Simulation summary

PBE+U gives orthorhombic Pb2Pd3Gd2 (Pbam) a magnetic moment of 0.0 μ_B/atom. r2SCAN meta-GGA predicts that orthorhombic Ir2PtCo2Mn3 (Fmm2) (remark: not the ground state) has a magnetic moment of 0.0 μ_B/atom. HISS predicts that Ni2AgCu5 (C2/m) (+2% biaxial strain in the (010) plane) has a magnetic moment of 0.2 μ_B/atom. WC gives orthorhombic Pd2PtCo (Pmmm) a magnetic moment of 0.8 μ_B/atom. HSE12s gives cubic PbFeBa2O6 (Fm-3m) (remark: not the ground state) a magnetic moment of 0.4 μ_B/atom. r2SCAN meta-GGA predicts that Y2TiLi6 (P6/mmm) has a magnetic moment of 0.2 μ_B/atom. SCAN gives hexagonal Fe6HfGe6 (P6/mmm) ((10-10) plane strained biaxially by -0.8%) a magnetic moment of 1.0 μ_B/atom. HSE06 hybrid DFT predicts that cubic Ga3U (Pm-3m) has a magnetic moment of 0.0 μ_B/atom.